Computed values

| Compound | Case | Functional | Remark | Result |
|---|---|---|---|---|
| bcc molybdenum (110) junction containing 7.1 oxygen atoms per square nanometre at the interface | lower layer first, close-packed rows parallel | r2SCAN + Landauer transport | this method missed its lab check on sharp joins of pure metals; an idealized interface; a lower structure may exist | resistance-area product 0.956 fΩ m²; average electron reflection coefficient 52.5 %; area-normalised Landauer conductance, G/A 0.5496 ×10¹⁵ S/m² |
| Σ5 (110)/(7-10)[001] asymmetric tilt grain boundary in fcc Rh | - | PBEsol + Landauer transport | the same calculation in r2SCAN missed its lab check | resistance-area product 0.476 fΩ m²; average electron reflection coefficient, incident from the (110) grain 52.1 %; average electron reflection coefficient, incident from the (71̄0) grain 53.2 %; area-normalised Landauer conductance, G/A 1.105 ×10¹⁵ S/m² |
| Σ51 (551)[1-10] symmetric tilt grain boundary in fcc Ir | - | PBEsol+SOC + Landauer transport | the same calculation in r2SCAN missed its lab check | resistance-area product 0.635 fΩ m²; average electron reflection coefficient 54.8 %; area-normalised Landauer conductance, G/A 0.8629 ×10¹⁵ S/m² |
| the bcc Mo(110) / 4 atomic planes of rock-salt ZrN(001) / bcc Mo(110) junction | listed from the bottom up, matched at 6:4:6 surface cells, strained by up to 2%, each crystal's close-packed rows turned from the last one's by 11° then 11° | r2SCAN + Landauer transport | this method missed its lab check on sharp joins of pure metals; an idealized interface | resistance-area product 2.26 fΩ m²; average electron reflection coefficient 72.6 %; area-normalised Landauer conductance, G/A 0.3206 ×10¹⁵ S/m² |
| CsCl-type RuAl(110) / one sheet of h-BN / CsCl-type RuAl(110) junction | listed from the bottom up, matched at 5:12:5 surface cells, strained by up to 1.4%, each crystal's close-packed rows turned from the last one's by 5° then 5°, taking the sheet's zigzag rows | LDA + Landauer transport | the same calculation in r2SCAN missed its lab check on sharp joins of pure metals; an idealized interface; a layer is distorted or partly rebuilt; its magnetic state is unsure | resistance-area product 5.09 fΩ m²; average electron reflection coefficient 87.4 %; area-normalised Landauer conductance, G/A 0.1716 ×10¹⁵ S/m² |
| Σ7 (321) twin boundary in B20 CoSi | - | LDA + Landauer transport | the same calculation in r2SCAN missed its lab check on pure metals' clean boundaries; sensitive to the cell, as the crystal has few channels; its magnetic state is unsure | resistance-area product 29.0 fΩ m²; average electron reflection coefficient 69.6 %; area-normalised Landauer conductance, G/A 0.02401 ×10¹⁵ S/m² |
| Σ5 (430)/(100)[001] asymmetric tilt grain boundary in fcc Au | - | PBEsol + Landauer transport | the same calculation in r2SCAN missed its lab check | resistance-area product 0.296 fΩ m²; average electron reflection coefficient, incident from the (430) grain 22.1 %; average electron reflection coefficient, incident from the (100) grain 19.3 %; area-normalised Landauer conductance, G/A 0.6986 ×10¹⁵ S/m² |
| the bcc Mo(110) / Al4-terminated Pnma Al3Ni(011) junction | listed from the bottom up, matched at 8:1 surface cells, strained by up to 2.2%, each crystal's close-packed rows turned from the last one's by 12° | LAK + Landauer transport | the same calculation in r2SCAN missed its lab check on sharp joins of pure metals; an idealized interface | resistance-area product 3.56 fΩ m²; average probability that an electron coming from the lower Mo is reflected 81.9 %; average electron reflection probability on incidence from the upper Al₃Ni 59.2 %; area-normalised Landauer conductance, G/A 0.1980 ×10¹⁵ S/m² |
| the asymmetric 67° grain boundary (-4 7 -1)/(1 -6 13) in C11b MoSi2 | - | r2SCAN + Landauer transport | this method missed its lab check on pure metals' clean boundaries; a form of nearly equal energy has another resistance; sensitive to the cell, as the crystal has few channels | resistance-area product 68.2 fΩ m²; average electron reflection coefficient, incident from the (4̄ 7 1̄) grain 88.4 %; average electron reflection coefficient, incident from the (1 6̄ 13) grain 90.4 %; area-normalised Landauer conductance, G/A 0.01310 ×10¹⁵ S/m² |
| fcc Cu(111) / fluorite AuAl2(110) junction | lower crystal first, 14:3 ratio of surface cells, max. strain 1.5%, 4° between close-packed directions of adjacent crystals | PBEsol + Landauer transport | the same calculation in r2SCAN missed its lab check on sharp joins of pure metals; an idealized interface | resistance-area product 0.640 fΩ m²; average probability that an electron coming from the lower Cu is reflected 49.8 %; average electron reflection probability on incidence from the upper AuAl₂ 22.0 %; area-normalised Landauer conductance, G/A 0.5606 ×10¹⁵ S/m² |
| (314̄1) twin boundary in hexagonal close-packed osmium | - | PBEsol + Landauer transport | the same calculation in r2SCAN missed its lab check | resistance-area product 1.52 fΩ m²; average electron reflection coefficient 64.6 %; area-normalised Landauer conductance, G/A 0.4241 ×10¹⁵ S/m² |
| the fcc Ir(111) / C40 NbSi2(0001) junction | listed from the bottom up, matched at 3:1 surface cells, strained by up to 0.9%, close-packed rows parallel | LAK + Landauer transport | the same calculation in r2SCAN missed its lab check on sharp joins of pure metals; an idealized interface | resistance-area product 2.40 fΩ m²; average probability that an electron coming from the lower Ir is reflected 86.9 %; average electron reflection probability on incidence from the upper NbSi₂ 29.1 %; area-normalised Landauer conductance, G/A 0.2411 ×10¹⁵ S/m² |